Crystal & Case & Functional & Remark & log10 γ (reaction probability per gas-phase collision with the surface, no blocking by the layer, 300 °C) \\
\hline
the reaction Ru(dmpd)2* → Ru(CH3C(CH)CHC(CH2)CH3)(dmpd)* + H* on Ru(10-15) precovered with 11.8 H per nm² & 1.69 nm² cell, dmpd: 2,4-dimethylpentadienyl & harmonic transition-state theory on optB88-vdW//rev-vdW-DF2 & the same calculation in rev-vdW-DF2 missed its lab check on clean surfaces' barriers; may be too fast, as any rise to the separated fragments isn't counted & 0.0 \\
reaction Mo(PhEt)2* → Mo(PhEt)* + PhEt* on Mo(110) precovered with 0.6 PhEt per nm² & 1.75 nm² cell, PhEt: ethylbenzene & harmonic transition-state theory on rev-vdW-DF2 & this method missed its lab check on clean surfaces' barriers; the path may rise further; any barrier to entering the layer is left out; only an estimate, as no saddle converged; may be too fast, as any rise to the separated fragments isn't counted & 0.0 \\